Computed values

C8H9NO (P-1)
functional: r²SCAN+rVV10
formation enthalpy: -0.2 eV/atom

Ca4P2Te (Fd-3m)
functional: r²SCAN+rVV10
formation enthalpy: -1.4 eV/atom

CaCm2Te4 (P2/m)
functional: r²SCAN+rVV10
formation enthalpy: -1.6 eV/atom

C13H18N4O3 (C2/c)
functional: r²SCAN+rVV10
formation enthalpy: -0.3 eV/atom

Hf3Pd2Cu (P4/mmm)
functional: r2SCAN
formation enthalpy: -0.4 eV/atom

HgZr4S8 (R-3m)
functional: r²SCAN+rVV10
formation enthalpy: -1.6 eV/atom

manganese bismuth telluride (Bi2MnTe4) (C2/m)
functional: r²SCAN+rVV10
formation enthalpy: -0.3 eV/atom

LiSrIBr2 (P21/m)
functional: r²SCAN+rVV10
formation enthalpy: -1.9 eV/atom

Cs2TiTe2S (C2/m)
functional: r²SCAN+rVV10
formation enthalpy: -1.3 eV/atom

ScPt2Zn (Pmmn)
functional: r2SCAN
formation enthalpy: -1.0 eV/atom

Sc6MnP2 (P-62m)
functional: r2SCAN
formation enthalpy: -0.8 eV/atom

RhIrO4 (I41md)
functional: r2SCAN
formation enthalpy: -1.0 eV/atom

Cd5ZnBr12 (C2/m)
functional: r²SCAN+rVV10
formation enthalpy: -1.0 eV/atom

Sc2ZnIn (P4/mmm)
functional: r2SCAN
formation enthalpy: -0.5 eV/atom

RbCdAlF6 (Imma)
functional: r2SCAN
formation enthalpy: -3.3 eV/atom

Cs2RbAl3F12 (R-3m)
functional: r2SCAN
formation enthalpy: -3.7 eV/atom

MnF5 (Pnma)
functional: r²SCAN+U+rVV10
formation enthalpy: -2.0 eV/atom

Na4LiVI8 (Cmmm)
functional: r²SCAN+U+rVV10
formation enthalpy: -1.2 eV/atom

Pb4CrSb3O13 (R3m)
functional: r²SCAN+U
formation enthalpy: -1.7 eV/atom

W2CoRh5 (Amm2)
functional: r2SCAN
formation enthalpy: -0.2 eV/atom

Sc3IrGa5 (Amm2)
functional: r2SCAN
formation enthalpy: -0.7 eV/atom

Sc3Co8Ga (R3m)
functional: r2SCAN
formation enthalpy: -0.2 eV/atom

Sc2Hf2Al (Cmcm)
functional: r2SCAN
formation enthalpy: -0.2 eV/atom

SrY2S4 (Fd-3m)
functional: r²SCAN+rVV10
formation enthalpy: -2.4 eV/atom

Y3Ni2Cu (P4/mmm)
functional: r2SCAN
formation enthalpy: -0.3 eV/atom

V2Ni9Cu (P4/mmm)
functional: r2SCAN
formation enthalpy: -0.1 eV/atom

WNi2Pd5 (Pbam)
functional: r2SCAN
formation enthalpy: 0.0 eV/atom

Sc3AlC3 (Pnma)
functional: r2SCAN
formation enthalpy: -0.6 eV/atom

Sr2CuSi3 (Fmmm)
functional: r2SCAN
formation enthalpy: -0.5 eV/atom

FeCo7 (Pmmm)
functional: r2SCAN
formation enthalpy: 0.0 eV/atom

Ba4SrIr (C2/m)
functional: r2SCAN
formation enthalpy: -0.1 eV/atom

La3Zn8Ga3 (C2/m)
functional: r2SCAN
formation enthalpy: -0.4 eV/atom